| crystal | symmetry | case | method | remark | mean ε<sub>trans</sub> [%] |
|---|---|---|---|---|---|
| BeHgS₄Zn₂ | R3m, rhombohedral | -0.75% [1-100] uniaxial strain | r²SCAN | - | 0.221 |
| MgBi2O6 | P42/mnm | +1% uniaxial strain along [001] | r²SCAN | - | -0.348 |
| 3R-tungsten(IV) sulfide | - | +0.5% strain applied along the [11-20] axis | r²SCAN+D3(BJ) | - | -0.111 |
| YScIn<sub>2</sub>N<sub>4</sub> | P4mm | -3% strain applied along the [001] axis | r²SCAN | - | 1.039 |
| Mg2Cd3S3Te2 | R3m | +0.8% uniaxial strain along [11-20] | HSE06 | - | -0.263 |
| Au<sub>4</sub>Ag<sub>2</sub>ZnCd | I4/mmm | +2% strain applied along the [110] axis | r²SCAN | - | -0.903 |
| AlB2-type manganese diboride | - | +1.5% strain applied along the [1-100] axis | r²SCAN | - | -0.246 |
| Ag<sub>2</sub>InSnSb<sub>2</sub> | R3m | -1.5% strain applied along the [0001] axis | r²SCAN | - | 0.556 |
| Cd<sub>2</sub>Be<sub>2</sub>S<sub>3</sub>Se | R3m | -1.5% strain applied along the [1-100] axis | r²SCAN | - | 0.437 |
| PdPtNi<sub>2</sub>GeSi | P4mm | -2.4% strain applied along the [110] axis | r²SCAN | - | 0.708 |
| MgHfN2 | R-3m | -1.5% uniaxial strain along [0001] | r²SCAN | - | 0.188 |
| Mg<sub>3</sub>BN<sub>3</sub> (magnesium boronitride) | P4/mmm | +1.2% strain applied along the [001] axis | r²SCAN | - | -0.198 |
| Ti<sub>6</sub>Ga<sub>2</sub>C | P4/mmm | +1% strain applied along the [001] axis | r²SCAN | - | -0.268 |
| Ga3AlAsSb3 | P3m1 | -3% uniaxial strain along [11-20] | r²SCAN | - | 0.649 |
| GeSb2Te4 | R3m | +3% uniaxial strain along [11-20] | rVV10 | - | -0.847 |
| GaAlSb2 | P3m1 | -1% uniaxial strain along [0001] | HSE06 | - | 0.179 |
| hexagonal delafossite ScCuO<sub>2</sub> | - | +2% strain applied along the [0001] axis | r²SCAN | - | -0.674 |
| NiAs-type aluminium arsenide | P6<sub>3</sub>/mmc | +1% strain applied along the [0001] axis | r²SCAN | - | -0.308 |
| MnCo3Ga4 | P4/mmm | +2% uniaxial strain along [001] | r²SCAN | - | 0.090 |
| HP-LaPdSn | - | +1.5% strain applied along the [11-20] axis | r²SCAN | - | -0.434 |
| rutile iridium(IV) oxide | - | +1% strain applied along the [110] axis | r²SCAN | - | -0.166 |
| YHBrI | P6<sub>3</sub>mc | -2% strain applied along the [0001] axis | HSE06+D3 | - | 0.082 |
| Cd<sub>3</sub>Zn<sub>3</sub>S<sub>2</sub>Se<sub>4</sub> | P3m1 | -0.8% strain applied along the [1-100] axis | HSE06 | - | 0.251 |
| AgCl₆IrK₂ | P-3m1, trigonal | -0.5% [1-100] uniaxial strain | HSE06 | - | 0.126 |
| Zn4SSe2Te | I-42m | -3% uniaxial strain along [001] | r²SCAN | - | 1.139 |
| Hf<sub>2</sub>CN<sub>4</sub> | P-3m1 | -1% strain applied along the [0001] axis | HSE06 | - | 0.290 |
| Ga2AsSb | P3m1 | -1.2% uniaxial strain along [11-20] | r²SCAN | - | 0.298 |
| NiAs-type niobium(II) sulfide | - | +1% strain applied along the [1-100] axis | r²SCAN | - | -0.321 |
| Ba3CaSe4 | P4/mmm | -1.5% uniaxial strain along [110] | r²SCAN | - | 0.213 |
| Hf<sub>2</sub>TiMnAl<sub>3</sub> | P6mm | +2% strain applied along the [11-20] axis | r²SCAN | doubtful | -0.397 |
| In<sub>3</sub>Al<sub>3</sub>NP<sub>5</sub> | P3m1 | +0.5% strain applied along the [1-100] axis | r²SCAN | - | -0.141 |
| R-niobia | C2/m | +2% strain applied along the [010] axis | r²SCAN | - | -0.551 |